Simulation summary

Compound & Case & Method & Remark & Result \\
\hline
Sc substituting for Al at the coincidence interface of Al3Sc(111) with Si-terminated 3C-SiC(111) & one antisite atom per 1.16 nm², matched at 4:13 surface cells, rotated by 13.9°, SiC strained by 4.1% and 4.1% & RPBE & not checked against measurements; an idealized interface, with no sites tried inside the SiC & E$_{seg}$,min (from a substitutional site in bulk Al$_{3}$Sc, negative if bound) -1.61 eV \\
Sc-site Ti at the Σ11 (113) symmetric grain boundary ([1$\bar{1}$0] tilt axis) of L12-type Al$_{3}$Sc & solute at the Sc site with the most free volume, 1 atom per 1.11 nm² & r²SCAN & not checked against measurements & segregation energy relative to a substitutional site in bulk Al$_{3}$Sc (negative = favorable segregation) 0.28 eV \\
Cl on the Sc site at the coincidence interface between Al$_{3}$Sc(111) and O-terminated α-quartz SiO$_{2}$(0001) & most compressed Sc site, solute density 1/0.87 nm⁻², coincidence cell 3:4, twist 30°, ε(SiO$_{2}$) = 1.7%, 1.7% & r²SCAN & not checked against measurements; an idealized interface, with no sites tried inside the SiO2; the partner has distorted; a lower structure may exist; the solute relaxes over 1 Å off that site & segregation energy relative to a substitutional site in bulk Al$_{3}$Sc (negative = favorable segregation) -4.08 eV \\
S substituting for Al at the metastable form of the coincidence interface of Al3Sc(111) with N-terminated wurtzite AlN(000-1) & Al-site substitutional solute 2.9 Å off the interface plane, 1 solute per 1.16 nm², 4:13 surface-cell ratio, 13.9° in-plane rotation, AlN under 3.2% and 3.2% strain & r²SCAN & not checked against measurements; an idealized interface, with no sites tried inside the AlN; the clean interface may be only metastable; the solute relaxes over 1 Å off that site & segregation energy relative to a substitutional site in bulk Al$_{3}$Sc (negative = favorable segregation) -1.90 eV \\
Cu substituting for Al at the Al$_{3}$Sc(111)/Ta-terminated WC-type TaN(0001) coincidence interface & Al-site substitutional solute 1.1 Å off the interface plane, 1 solute per 0.87 nm², 1:4 surface-cell ratio, 0° in-plane rotation, TaN under -1.6% and -1.6% strain & r²SCAN & not checked against measurements; an idealized interface, with no sites tried inside the TaN & segregation energy relative to a substitutional site in bulk Al$_{3}$Sc (negative = favorable segregation) 0.75 eV \\
atom of aluminum replacing scandium at the coincidence interface joining the (111) face of Al$_{3}$Sc to the (0001) face of ruthenium & substituting on the most open Sc site, one antisite atom per 0.87 nm², matched at 3:13 surface cells, rotated by 16.1°, Ru strained by 2.7% and 2.7% & r²SCAN & not checked against measurements; an idealized interface, with no sites tried inside the Ru & segregation energy relative to a substitutional site in bulk Al$_{3}$Sc (negative = favorable segregation) -0.23 eV \\
substitutional Si on Sc sites at the Al$_{3}$Sc(111)/TiN(111) interface (Ti-terminated TiN) & one solute per 0.87 nm² of interface, lattice-matched at 1:4 surface cells with a 0° twist, mismatch strain of -3.4% and -3.4% taken up by TiN & r²SCAN & not checked against measurements; an idealized interface, with no sites tried inside the TiN & E$_{seg}$,min (from a substitutional site in bulk Al$_{3}$Sc, negative if bound) -1.90 eV \\